Computed values

An In atom (bonded to 5 O; to 6 O without the defect; 2.45 Å from the defect) at an O vacancy (charge 0; the missing O was bonded to 3 In and 1 Zn; nearest metals In at 2.0 Å, Zn at 2.4 Å, In at 2.5 Å, In at 2.5 Å and In at 3.0 Å) in a-InGaZnO (In:Ga:Zn = 1:3:6) was studied in DFT-r2SCAN (remark: not checked against measurements; a learned potential made the glass; it may ionize in a larger cell; with the core hole its sign may differ), where its In 1s binding energy shift without final-state effects, relative to the In average in the defect-free film equals 0.11 eV and its change in the atom's initial-state In 1s binding energy on introducing the defect equals 0.38 eV. Within DFT-r2SCAN, an In atom (bonded to 6 O; 3.51 Å from the defect) at an O vacancy holding one H (charge +1; as H on metal; the missing O was bonded to 4 In; nearest metals In at 2.0 Å, In at 2.2 Å, In at 2.3 Å, In at 2.6 Å and In at 3.6 Å) in In-Ga-O in the amorphous phase (In:Ga at. ratio 2:1) (remark: not checked against measurements; a learned potential made the glass; without the cell's charged background, about 0.2 eV higher per unit of positive charge; with the core hole its sign may differ) is found to have an In 1s binding energy shift without final-state effects, relative to the In average in the defect-free film of -0.32 eV and a change in the atom's initial-state In 1s binding energy on introducing the defect of -0.05 eV. An In atom (bonded to 4 O; to 5 O without the defect; 2.34 Å from the defect) at an O vacancy (charge +2; the missing O was bonded to 3 In and 1 Ga; nearest metals Ga at 2.2 Å, In at 2.3 Å, In at 2.8 Å and Ga at 3.9 Å) in a-InGaZnO (In:Ga:Zn = 10:1:1) was studied in DFT-r2SCAN (remark: not checked against measurements; a learned potential made the glass; includes a lasting rearrangement of the glass; without the cell's charged background, about 0.2 eV higher per unit of positive charge; with the core hole its sign may differ), where its In 1s binding energy shift without final-state effects, relative to the In average in the defect-free film equals 0.09 eV and its change in the atom's initial-state In 1s binding energy on introducing the defect equals 0.27 eV. An In atom (neighbours O at 2.07, 2.11, 2.27 and 2.38 Å; H at 1.78 Å; nearest metal Ga at 3.28 Å; 1.65 Å from the defect) at an O vacancy holding one H (charge -1; as H on metal; the missing O was bonded to 2 In and 1 Ga; nearest metals In at 1.6 Å, Ga at 2.4 Å, In at 2.4 Å, Ga at 2.8 Å and Zn at 3.1 Å) in a-InGaZnO (In:Ga:Zn = 2:3:1) was studied in DFT-r2SCAN (remark: not checked against measurements; a learned potential made the glass; metals trap two of the electrons, and in HSE06 such forms are almost never as stable as charge +1; without the cell's charged background, about 0.2 eV higher per unit of positive charge; with the core hole its sign may differ), where its In 1s binding energy shift without final-state effects, relative to the In average in the defect-free film equals -0.06 eV and its change in the atom's initial-state In 1s binding energy on introducing the defect equals -0.04 eV. An In atom (bonded to 5 O; 3.85 Å from the defect) at an O vacancy with one H 3.3 Å away (charge -1; as H on metal; the missing O was bonded to 3 In and 1 Zn; the metals nearest to the vacant site are In at 1.8 Å, In at 1.9 Å, In at 2.0 Å, In at 3.4 Å and In at 3.5 Å) in In-Zn-O in the amorphous phase (In:Zn at. ratio 2:1) was studied in DFT-r2SCAN (remark: not checked against measurements; a learned potential made the glass; metals trap two of the electrons, and in HSE06 such forms are almost never as stable as charge +1; without the cell's charged background, about 0.2 eV higher per unit of positive charge; with the core hole its sign may differ), where its In 1s binding energy shift without final-state effects, relative to the In average in the defect-free film equals 0.13 eV and its change in the atom's initial-state In 1s binding energy on introducing the defect equals 0.10 eV. Within DFT-r2SCAN, an In atom (bonded to 5 O; 2.67 Å from the defect) at interstitial H (charge +1; as a hydroxyl; nearest metals Zn at 2.3 Å, Zn at 2.6 Å, In at 2.7 Å, Ga at 2.7 Å and Zn at 2.7 Å) in amorphous InGaZnO4 cooled from the melt at 270 K/ps (remark: not checked against measurements; a learned potential made the glass; without the cell's charged background, about 0.2 eV higher per unit of positive charge; with the core hole its sign may differ) is found to have an In 1s binding energy shift without final-state effects, relative to the In average in the defect-free film of 0.42 eV and a change in the atom's initial-state In 1s binding energy on introducing the defect of 0.36 eV. Within DFT-r2SCAN, an In atom (bonded to 6 O; 2.67 Å from the defect) at interstitial H (charge +1; as a hydroxyl; nearest metals Zn at 2.3 Å, In at 2.4 Å, In at 2.6 Å, In at 2.7 Å and In at 3.5 Å) in a-InGaZnO (In:Ga:Zn = 3:2:1) (remark: not checked against measurements; a learned potential made the glass; without the cell's charged background, about 0.2 eV higher per unit of positive charge; with the core hole its sign may differ) is found to have an In 1s binding energy shift without final-state effects, relative to the In average in the defect-free film of 0.37 eV and a change in the atom's initial-state In 1s binding energy on introducing the defect of 0.34 eV.